First-principles data

gas-phase dissociative electron attachment e⁻ + GaH2(NMe2) → GaH(NMe2) + H⁻
functional: r²SCAN-D4//ωB97X-D3(BJ)
remark: not checked against measurements
thermodynamic energy threshold E_thr at 0 K: 2.69 eV

loss of H⁻ from CHCl3 on gas-phase electron attachment to leave neutral CCl3
functional: r²SCAN-D4//ωB97X-D3(BJ)
remark: not checked against measurements
thermodynamic energy threshold E_thr at 0 K: 3.00 eV

the gas-phase ion-pair formation e⁻ + FeCpEt(CO) → FeCp(CO)⁺ + C2H5⁻ + e⁻
functional: PBE0-D3(BJ)//ωB97X-D3(BJ)
remark: not checked against measurements; a ground state's spin is unsure
thermodynamic energy threshold E_thr at 0 K: 8.90 eV

the gas-phase dissociative electron attachment e⁻ + ZnMe(vinyl) → Zn(vinyl) + CH3⁻
functional: ωB97M-V//ωB97X-D3(BJ)
remark: not checked against measurements
thermodynamic energy threshold E_thr at 0 K: 3.17 eV